We ran DD-PBE0 on HSE06 geometries on a Ge–Mn defect pair (Ge_Ga–Mn_Ga) in wurtzite GaN (space group P6_3mc) (charge +1, spin 2, about C1 symmetry, nucleus: Mn with 4 N at 1.92 to 2.08 Å, part of the defect and with the most spin) (remark: transition-metal guests' couplings missed their lab check; the orbital term is left out, and may be large) and found that its ⁵⁵Mn Fermi contact parameter is -91.1 MHz and its ⁵⁵Mn anisotropic hyperfine coupling b (A∥ = a + 2b) is -25.9 MHz.